| Compound | Symmetry | System | Theory | Remark | Result |
|---|---|---|---|---|---|
| monoclinic HfO<sub>2</sub> | #14 | point defect As<sub>O</sub>, O site in a shell of 3 Hf, mean radius 2.08 Å, charge states +1 and 0 with net moments of 0 μB and 1 μB respectively | HISS | it has rearranged away from the named sites; a lower electronic state was found; one charge is never the lowest (negative U); such barriers missed their lab check, and real ones can be far lower | Marcus capture barrier (electron capture at charge +1) 0.03 eV |
| c-Si | - | point defect Ni<sub>Si</sub>, spin magnetic moments of 0 and 1 μB in charge states 0 and -1, respectively | DD-r²SCAN | the spin is unsure; the carrier changes its orbital on the way; such barriers missed their lab check, and real ones can be far lower | Marcus capture barrier (electron capture at charge 0) 0.30 eV |